| formula | space group | theory | lowest ω_opt(Γ) (< 0 if imaginary) [cm-1] |
|---|---|---|---|
| Pt₂Pd₂Ni₅ intermetallic | C2/m, No. 12 | EAM (force field) | 84.31 |
| cesium indium bromide (CsInBr₂) | C2/c, No. 15 | DFT (PBEsol) | 23.89 |
| Pt₃SeTe₅ | P31m, No. 157 | PET-OMAD-S (machine-learned potential) | 53.16 |
| cadmium tin selenide (CdSn₅Se₆) | C2/m, No. 12 | PET-OMat-S (machine-learned potential) | -29.63 |